First-principles data

DFT (PBEsol) gives the band of the bend of GeH bonded to two Ge and two Si (2 modes per cell) at the reacting site after the step GeH3* → GeH* + H2(g) (at two bonded surface atoms (Ge-GeH3 and Ge-H)) on Si(110) slab with H atoms on the remaining surface sites (1.3 nm² cell) (remark: not checked against measurements; the product may have lower forms; rough, from few k-points) an in-plane IR intensity per cell (x + y) of 380 km/mol.

DD-PBE0 gives O-vacancy defect in a-In-Ga-Zn-O of metal composition In:Ga:Zn = 1:1:2 (atomic) (162-atom sample no. 7, Fermi level at the conduction band minimum, against ½O2) (remark: a learned potential made the glass; not checked against measurements; corrected for the glass's own relaxation) an E_f + E_m (lowest formation energy, long-range migration barrier), q = +2 of 4.78 eV.

HSE06 (partly with r²SCAN force constants) + T-matrix and Boltzmann transport predicts that a H-on-As substitution (H_As) in zinc-blende gallium monoarsenide (F4̄3m) (charge -2, H relaxed off the site, like an interstitial beside a vacancy, no free-carrier scattering) (remark: the same calculation in r2SCAN missed its lab check on dopants that give free carriers; the defect's scattering is probably a little low; may not be converged in the phonon mesh; rough, as it's largely extrapolated to long waves; from a small supercell, whose images affect the defect strongly; rough, as an atom is too loosely held to be harmonic) has a 300 K lattice thermal conductivity at a defect density of 1E21 cm-3 of 1.84 W/(m·K).

DFT (r2SCAN) predicts that an In atom (with a share of the trapped electrons; neighbours O at 2.15, 2.19, 2.33 and 2.42 Å; nearest metal Zn at 2.72 Å; 2.77 Å from the defect) at an O vacancy holding one H (charge -1; as H on metal; the missing O was bonded to 2 In and 2 Ga; nearest metals Ga at 2.1 Å, In at 2.4 Å, Ga at 2.4 Å, In at 2.8 Å and In at 3.2 Å) in amorphous InGaZnO₄ generated with a cooling rate of 270 K/ps (remark: a learned potential made the glass; it may ionize in a larger cell; metals trap two of the electrons, and in HSE06 such forms are almost never as stable as charge +1; includes a lasting rearrangement of the glass) has a number of s electrons gained within the atom's sphere on introducing the defect of 0.21.

r²SCAN with HSE06 band edges gives Zn on Ta's site in B-Ta2O5 (C2/c) (remark: not converged with the cell's size; a lower state may be missing; the carriers may be the host's own; a charge may not be stable; the host's gap is unsure; the carriers probably lie mostly on the host's atoms) a (+3/+2) triple donor level above the valence band of 0.34 eV and a (+3/+2) triple donor level below the conduction band of 4.40 eV.

r²SCAN+rVV10 gives a single Cu atom adsorbed on a pseudomorphic W bilayer on Ta(110) (remark: the added element's arrangement is assumed) a shortest distance to an W atom at the most stable adsorption site of 2.49 Å, an adatom z coordinate at its ground-state site, with the clean surface's topmost atom at z = 0 of 1.76 Å, a Bader charge in the most favourable adsorption site of -0.29 e and an absolute Hirshfeld spin moment of the adatom at its most stable site of 0.00 μ_B.

RPBE ΔSCF on r²SCAN+rVV10 geometries predicts that an N atom (in C4H12NSi; bonded to 2 C and Si, and to Si of the surface) of reacted SiH3(NEt2) (split into C4H12NSi (on Co and Si) and H (on Co and Si)) on Si-terminated bare CoSi₂(111) surface (outermost trilayer Si-Co-Si) (coverage 0.91 per nm²) (remark: its lab check passed, but had no case like this; other products may be lower) has a N 1s core-electron binding energy (CEBE) from E_F on a scale anchored to one measured line of 399.11 eV.

LC-ωPBE-D3(BJ)/SMD//B3LYP-D4 gives the aqueous cleavage of the Si-N bond of SiF3-NHSiH3 (a cluster model of silicon nitride) by water (helped by H2PO4⁻) (3 further explicit waters, etchant at 1 mol/L, associative path) (remark: this method missed its lab check; in ωB97M-V/SMD it lies below a neighboring minimum, so is no barrier from that side) a Gibbs free energy change at 25 °C from the separated reactants to transition state 4 (H-transfer step) of -44.6 kJ/mol and a Gibbs energy of the seventh transition state relative to the separated reactants (H transfer, 25 °C) of -39.9 kJ/mol.

scalar-relativistic r²SCAN predicts that an isolated neutral Nb–Sb atom pair (lowest electronic state found, head-on collision, by centre-of-mass energy) (remark: not checked against measurements) has an apsis of the collision at 1000 eV of 0.703 Å and an apsis of the collision at 3000 eV of 0.500 Å.

r²SCAN+rVV10 predicts that the reaction AlMe3 → AlMe2* + Me* (AlMe3 = trimethylaluminium) on amorphous Al2O3 with 7.2 OH per nm² (1.11 nm² cell) (remark: this method missed its lab check on barriers; includes a surface proton's move; one patch of a glass that a learned potential made; other bonds change too; the slab has a lower form) has an activation barrier relative to the adsorbed state of 0.60 eV.

PBE0-D3(BJ)//ωB97X-D3(BJ) predicts that the gas-phase ion-pair formation e⁻ + BH2(NEt2) → BH(NEt2)⁺ + H⁻ + e⁻ (remark: not checked against measurements) has a thermochemical threshold at 0 K of 9.88 eV.

DFT (PBEsol) gives interstitial N at the (131) twin boundary in C54 TiSi₂ (one solute atom per 0.73 nm², with a the shortest axis and c the longest) (remark: not checked against measurements) a change in ideal work of separation per segregant atom, Rice-Wang thermodynamic model, segregant remaining at its as-fractured site (negative if embrittling) of -0.72 eV.